HSE06 predicts that the (10-10) surface of SrMnF6 in R-3m, no. 166 (F termination above 2 F and SrMn, from the bulk band edges) has an ionization potential of 10.98 eV. r2SCAN with HSE06 band edges gives a missing Ba atom (VBa) in barium calcium tungstate (Ba2CaWO6) in I4/m, no. 87 (remark: further charges may be stable) a zero-phonon line for electron capture in charge state -1 of 3.11 eV, a Franck-Condon shift dFC for capture of an electron by a center of charge -1 of 1.34 eV, an average phonon energy for electron capture in charge state -1 of 51 meV, a lower bound on the HR factor for electron capture at charge -1 of 26.3, a classical energy barrier to non-radiative electron capture by the defect in charge state -1 of 0.58 eV and a peak emission energy Eem for electron capture at charge -1 (if radiative) of 1.77 eV.